compound & space group & theory & magnetic moment [μB/atom] \\
\hline
BiCoSbO6 & P42nm & r2SCAN+U & 0.00 \\
ScTa2Fe9 & R-3m & DFT-r2SCAN & 1.52 \\
Cu2NpBr6 & P21/c & r2SCAN+U+rVV10 & 0.00 \\
Fe2CrGe & F-43m & DFT-r2SCAN & 0.49 \\